Computed values

Crystal	Space group	System	Method	Remark	Result
Cu diffusing along the (11-21)[1-100] STGB of hcp Ru	-	-	RPBE	the same calculation in r2SCAN missed its lab check	Q ∥ [1-100] (incl. any defect formation) 2.99 eV; Q ∥ [11-2-6] (incl. any defect formation) 2.99 eV; activation energy difference relative to bulk diffusion, along the easiest direction -1.45 eV; E_a,gb(min) − E_a,bulk + ΔE_seg -1.94 eV
bare NiSi (010) substrate (Pnma axes, b < a, c)	-	surface Ni atom (bonded to H and 5 Si, and to Ge of the adsorbate; 0.2 Å above the adsorbate-free surface's top heavy atom) beside reacted GeH4 (split into GeH3 (on Ni and Si) and H (on Si)), θ = 0.89 nm⁻²	r2SCAN ΔSCF on r2SCAN+rVV10 geometries	its lab check passed, but had no case like this; the thin slab distorts; the surface is metastable, as it has a lower form; its calibration, in a metal, may not carry over; other products may be lower	Ni 2p3/2 binding energy (referenced to the Fermi level, calibrated to one measured line) 853.12 eV
loss of one H atom from adsorbed CHCC to the surface, forming CCC* and H*, on Al-terminated Al3Ta(110)	-	-	RPBE//rev-vdW-DF2	not checked against measurements	reaction energy relative to isolated adsorbed species, without coadsorbate interactions 0.57 eV
Ru(chd)(CO)3 adsorbed on Al-terminated RuAl(100) precovered with 14.9 Al per nm²	-	1.61 nm² cell, chd: 1,3-cyclohexadiene	r2SCAN+rVV10//rev-vdW-DF2	the same calculation in rev-vdW-DF2 missed its lab check on clean surfaces; the surface itself rearranges; the layer is metastable	chemisorption or physisorption energy (negative if bound) -1.28 eV
silicon	Fd-3m, #227	(100) cleavage through a layer of substitutional As on Si sites, Γ_As = 1.69 nm⁻² (1 per 4 primitive 2D cells), cell charge q = 0, cut between atomic planes spaced by 1.36 Å, post-cleavage state with As on the geometry-optimized surface	r2SCAN	-	net Bader charge of arsenic -0.70 e; minimum As-Si distance 2.429 Å; vertical position of As with respect to the outermost host atom (positive outward) 0.05 Å; As site moment, m(As) 0.01 Bohr magnetons
O in an interstitial site at the commensurate RuAl(110)/TiN(111) interface with N termination on the TiN side	-	energetically preferred interstitial site, solute coverage of one atom per 1.64 nm², surface unit cells matched 13:21, relative rotation 11.3°, 1.7% and -1.2% strain on TiN	r2SCAN	not checked against measurements; an idealized interface, with no sites tried inside the TiN	ΔE for moving the solute from an interstitial site in bulk RuAl to the segregation site (negative = downhill) -0.61 eV
reaction SiH2(OH)(g) + e⁻ → SiH2⁺(g) + OH(g) + 2e⁻	-	-	B2GP-PLYP-D3(BJ)//ωB97X-D3(BJ)	not checked against measurements	0 K thermochemical limit for the reaction 13.20 eV
amorphous phase of In-Ga-Zn-O with 1:3:2 cation stoichiometry	-	O atom (bonded to 1 In and 2 Ga at 1.84 to 2.14 Å) (the higher in coupling of 2 such), defect-free, melt-quenched sample 5	HSE06 on r2SCAN geometries	such values missed their lab check; a learned potential made the glass	C_Q(¹⁷O) 6.47 MHz
free pair of neutral zinc and strontium atoms	-	different orbitals for different spins, lowest state found	scalar-relativistic r2SCAN	-	net number of unpaired spins at a separation of 0.6 Å 4; net number of unpaired spins at a separation of 0.7 Å 2; net number of unpaired spins at a separation of 0.8 Å 2; net number of unpaired spins at a separation of 0.9 Å 2; net number of unpaired spins at a separation of 1 Å 2; net number of unpaired spins at a separation of 1.1 Å 2
amorphous SiCN:H dielectric whose H atomic fraction is 21% (represented by Si46N32C26H28)	-	reaction Si-C + H2O → Si-OH + H-C of one molecule with one Si-C bond, scission of one 1.92 Å bond chosen for its low-lying transition state, with 2 N and 2 C around the attacked silicon and 1 H and 3 Si around the leaving carbon, whose other bonds lie 84°, 111° and 113° from it	PBE0-D3(BJ) on r2SCAN+rVV10 geometries	not checked against measurements; the glass is a bond-switching model; this glass's gap and easiest reactions may be those of defects; counted from a lower form of the glass	pre-reaction complex (PRC) formation energy from the free gas molecule and the empty glass host -0.09 eV
overlayer of Al2O3 on (001)-oriented In0.5Ga0.5As terminated by arsenic atoms	-	As atom (bonded to 1 As at 2.52 Å, 1 Ga at 2.53 Å and 1 In at 2.63 Å; 1.0 Å into the In0.5Ga0.5As from the interface) in a stack	r2SCAN ΔSCF on HSE06 geometries	atoms' shifts narrowly missed their lab check; one small model of the interface; the alloy is an ordered stand-in	ΔE_B(As 3d) referenced to the average line position inside the In0.5Ga0.5As 0.27 eV
C in place of one Si atom 0.4 Å below the Si-terminated NbSi2(10-12) surface	-	C relaxes off the site	rev-vdW-DF2	this method missed its lab check on pure metals	energy cost of replacing one silicon atom by carbon, relative to gaseous CH4 less 2 H2 and to solid silicon 2.91 eV; energy change on moving the impurity to this site from an equivalent site 4.1 Å below the surface -1.26 eV
gas-phase dissociative electron attachment e⁻ + MoMeF2 → MoMeF⁻ + F	-	-	CCSD(T)//ωB97X-D3(BJ)	not checked against measurements; a ground state's spin is unsure	0 K thermochemical limit for the reaction 4.37 eV
amorphous phase of In-Ga-Zn-O with 3:1:2 cation stoichiometry	-	O atom (of a hydroxyl; neighbours Zn at 1.97 Å (which has 3 O), In at 2.15 Å (6 O), In at 2.35 Å (5 O); H at 1.024 Å; 1.02 Å from the defect) at an O vacancy holding two H (charge +2; as one H on metal and a hydroxyl; the missing O was bonded to 1 In, 1 Ga and 2 Zn; nearest metals Zn at 1.7 Å, Ga at 2.0 Å, Zn at 2.1 Å, In at 3.0 Å and Ga at 3.4 Å)	r2SCAN	not checked against measurements; a learned potential made the glass; includes a lasting rearrangement of the glass; without the cell's charged background, about 0.2 eV higher per unit of positive charge; with the core hole its sign may differ	initial-state O 1s core-level shift (CLS) from the mean O binding energy in the defect-free film 0.60 eV; initial-state O 1s core-level binding energy shift relative to the same atom in the defect-free structure 1.15 eV
amorphous ternary oxide containing indium and zinc in a mole ratio of 1 to 3	-	In atom (with a share of the trapped electrons; neighbours O at 2.20, 2.21, 2.32 and 2.32 Å; nearest metal Zn at 2.87 Å; 1.9 Å from the defect) at an O vacancy (charge 0; the missing O was bonded to 1 In and 3 Zn; nearest metals Zn at 1.7 Å, In at 1.9 Å, Zn at 1.9 Å, Zn at 2.2 Å and Zn at 3.0 Å)	HSE06 ΔSCF on r2SCAN geometries	not checked against measurements; a learned potential made the glass; it may ionize in a larger cell	In 3d BE shift vs. mean In BE of the defect-free film -0.55 eV
AlN	P63mc	recoiling N atom, wurtzite structure, bonded to 4 Al, 192-atom cell at 0 K, kicked along [-0.37 1 -0.63 0.32], 20° from pointing at a bonded neighbour, on a line that passes 0.7 Å from the Al atom 1.8 Å ahead, one trajectory after a recoil of 39.1 eV	RPBE on r2SCAN geometries	not checked against measurements	stored defect energy after relaxation 8.99 eV
Cl⁺ fragment ion production via e⁻ + NClBr → NBr + Cl⁺ + 2e⁻ in the gas phase	-	-	PBE0-D3(BJ)//ωB97X-D3(BJ)	not checked against measurements	0 K thermochemical limit for the reaction 15.10 eV
zinc-blende indium(III) phosphide	F-43m, #216	gallium incorporated on the indium sublattice (Ga_In), uncharged	HSE06 (partly with r2SCAN force constants) + T-matrix	not checked against measurements	phonon-scattering resonance frequency f_res 3.0 THz
dried amorphous SiO2, with strained, exposed Si and 1.4 free OH per nm²	-	reaction HfCl4 → HfCl3* + Cl* at a full inhibitor layer of aniline (bound by aniline → C6H6N* + H*; 1.4 per nm²), 1.45 nm² cell, gas at 10 Pa	transition-state theory on HSE06-D3(BJ)//r2SCAN+rVV10	not checked against measurements; an unconfirmed saddle; one patch of a glass that a learned potential made; the product can fall back, so it assumes a further step that takes 1 s; the slab has a lower form; with estimated vibrations	lg(r_net / s⁻¹) per site, competing pathways excluded, T = 150 °C -7.7; lg(r_net / s⁻¹) per site, competing pathways excluded, T = 250 °C -7.2; lg(r_net / s⁻¹) per site, competing pathways excluded, T = 350 °C -8.0
am-InGaZnO4	-	O atom (of a hydroxyl; neighbours Zn at 2.07 Å (which has 5 O), Zn at 2.09 Å (5 O), In at 2.26 Å (7 O); H at 0.988 Å; 0.99 Å from the defect) at interstitial H (charge +1; as a hydroxyl; nearest metals Zn at 2.2 Å, Zn at 2.4 Å, Zn at 2.7 Å, In at 2.7 Å and In at 2.9 Å)	r2SCAN with a full core hole	such values missed their lab check; a learned potential made the glass	E_onset(with defect) − E_onset(without defect) for the same atom's O K-edge absorption 1.64 eV; ΔE_centroid (O K-edge XAS, relative to the same atom without the defect) 0.60 eV
gas-phase reaction between RhCl3 and CH3 yielding RhCl2 and CH3Cl by abstraction	-	-	r2SCAN-D4//ωB97X-D3(BJ)	the same calculation in ωB97M-V missed its lab check on activation energies; a ground state's spin is unsure	enthalpy of activation at 298 K relative to the separated reactants on the quartet path -73.0 kJ mol⁻¹
intermetallic Li2RhGa	F-43m, #216	-	TASK	not checked against measurements	combined area of the spin-up and spin-down Fermi surfaces 31.6 Å⁻²; average carrier speed at the Fermi level 9.42 ×10⁵ m/s; density of states at the Fermi level 0.280 states/(eV atom)
gaseous Sr(C5Me5)	-	name: (pentamethylcyclopentadienyl)strontium	ωB97M-V//ωB97X-D3(BJ)	not checked against measurements	vertical IP 4.63 eV; adiabatic ionization potential 4.57 eV; EA (vertical) 0.73 eV; AEA 0.84 eV; anion vertical electron detachment energy (VEDE) 0.84 eV
hexagonal lanthana	P-3m1, #164	tantalum incorporated on the lanthanum sublattice (Ta_La)	G₀W₀@r2SCAN + r2SCAN relaxation energies	spin-orbit coupling matters here, and is left out; less sure for a partly filled d or f shell; r2SCAN misplaces the host's 4f levels; a charge may not be stable; the host's gap may be too narrow; not converged with the cell's size; not checked against measurements	(2+/1+) level relative to the valence band maximum 4.56 eV; (1+/0) level relative to the valence band maximum 4.38 eV; (3-/4-) level relative to the valence band maximum 5.06 eV